Crystal  Space group  System  Theory  Remark  Result
triclinic AlAsIn<sub>5</sub>N<sub>5</sub>  P1  -  DFT-PBEsol  -  density of states within about 0.4 eV of the Fermi level 0.073 states/eV per atom
rhombohedral F<sub>6</sub>NbZn  R-3  neutral interstitial F, 32-site supercell, all Δμ = 0 relative to the elemental phases  DFT-r2SCAN  -  formation energy -4.1 eV
LaTi3O7  P21/m  N substituting for O (site 5 of 7), 1 in 28  DFT-PBEsol  -  density of states within about 0.4 eV of the Fermi level 0.208 states/eV per atom
Y2HfZrN4  P2/m  -  DFT-PBEsol  -  density of states within about 0.4 eV of the Fermi level 0.225 states/eV per atom
scheelite-type strontium molybdate  I4<sub>1</sub>/a  K atom occupying a Sr lattice site, sublattice concentration 1/8  DFT-r2SCAN  -  net spin moment of the cell 0.999 μB; largest spin moment on one atom 0.055 μB
Ca3Pd4Bi2  C2/m  -  PET-OMat-S (machine-learned potential)  -  volume 24 Å³ per atom
monoclinic H<sub>3</sub>Li<sub>2</sub>N<sub>2</sub>Na  Pm  -  DFT-r2SCAN  -  calculated widest gap near the Fermi level 1.661 eV; calculated gap between filled and empty levels 1.661 eV
RuNi4Al5  P4/m  (101) surface, 10.7 Å film  DFT (LDA)  -  work function 4.7 eV
D88 pentatitanium trisilicide  -  Na atom occupying a Si lattice site, sublattice concentration 1/12  PET-OMat-S (machine-learned potential)  -  substitution energy 5.5 eV
tetragonal P<sub>2</sub>Ru<sub>4</sub>Y  P4<sub>2</sub>/mnm  (001) face, 5.6 Å thick  HSE12s  doubtful: it includes the strain energy of another functional's geometry  surface energy 2.4 J/m²
RuNi5  Pmmn  (010) surface, 7.5 Å film  DFT-r2SCAN  -  surface energy 2.4 J/m²
Sc3Si2  P4/mbm  Al substituting for Si, 1 in 12  PET-OMat-S (machine-learned potential)  -  substitution energy 1.1 eV